DFT results

DFT-PBEsol gives orthorhombic Zr₄SiN₂ (space group No. 63) a magnetic moment of 0.00 μB per atom. DFT (r2SCAN) gives hexagonal lanthanum fluoride selenide (space group No. 194) a magnetic moment of 0.00 μB per atom. hybrid DFT (HSE06) predicts that triclinic LuMoO₄Cl (space group No. 2) has a magnetic moment of 0.00 μB per atom. DFT (r2SCAN) gives Sb3AsTe3 (space group R3m) a magnetic moment of 0.00 μB per atom. r2SCAN+rVV10 predicts that rhombohedral Ca₃PbSe₄ (space group No. 166) has a magnetic moment of 0.00 μB per atom. hybrid DFT (HSE06) gives Ca3Cu12FeSn16O48 (space group Cm) (remark: the magnetic order is undecided) a magnetic moment of 0.10 μB per atom. DFT (r2SCAN) predicts that orthorhombic Dy₃Ag₄Sn₄ (space group No. 71) (remark: 4f moments left out) has a magnetic moment of 0.00 μB per atom. r2SCAN+rVV10 predicts that monoclinic Mg₃TeSe₂ (space group No. 9) has a magnetic moment of 0.00 μB per atom. r2SCAN+rVV10 gives orthorhombic Si₂Te (space group No. 63) a magnetic moment of 0.00 μB per atom. r2SCAN+rVV10 gives orthorhombic Cd₂BeTe₃ (space group No. 36) a magnetic moment of 0.00 μB per atom. r2SCAN+rVV10 gives cubic Ba₂Sr₂Au₃ (space group No. 199) a magnetic moment of 0.00 μB per atom. hybrid DFT (HSE06) predicts that Al17O21N3 (space group P1) has a magnetic moment of 0.00 μB per atom. HSE06+D3 gives tetragonal CuCd₂GaSe₄ (space group No. 121) a magnetic moment of 0.00 μB per atom. r2SCAN+U gives rhombohedral La₃Cu₂₈ScO₄₈ (space group No. 146) a magnetic moment of 0.00 μB per atom. DFT (r2SCAN) predicts that CsHgTe (space group C2/m) has a magnetic moment of 0.00 μB per atom. DFT (r2SCAN) gives SrPd (space group Cmcm) a magnetic moment of 0.00 μB per atom.